DFT results

| compound | symmetry | system | functional | remark | energy of substitution [eV] |
|---|---|---|---|---|---|
| HfPt3Se6Te2 | P3m1 | point defect Bi(Se) (site 2 of 6), 1-in-18 replacement | PET-MAD-S 1.6 (machine-learned potential) | doubtful: it includes the strain energy of another functional's geometry | 0.4 |